DFT results

triclinic Br5Te4U in P-1, no. 2; r2SCAN+rVV10; mean electron mass: 24.00 m_e
ZnGa<sub>2</sub>O<sub>4</sub> in #74; r²SCAN; mean electron mass: 0.26 m_e
C18H12N6 in P-1; r2SCAN+rVV10; mean electron mass: 6.30 m_e
C<sub>14</sub>H<sub>10</sub>F<sub>2</sub>N<sub>2</sub>O<sub>2</sub> in #14; r2SCAN+rVV10; mean electron mass: 1.60 m_e
Ag<sub>2</sub>W<sub>2</sub>O<sub>7</sub> in #12; r²SCAN; mean electron mass: 1.90 m_e
Hf3SiO8 in P-43m; r²SCAN; mean electron mass: 2.20 m_e
C<sub>13</sub>H<sub>10</sub>BrClN<sub>2</sub>PdS in #2; r2SCAN+rVV10; mean electron mass: 19.00 m_e
Rb3CeBi2S6 in C2/m; r2SCAN+rVV10; mean electron mass: 1.00 m_e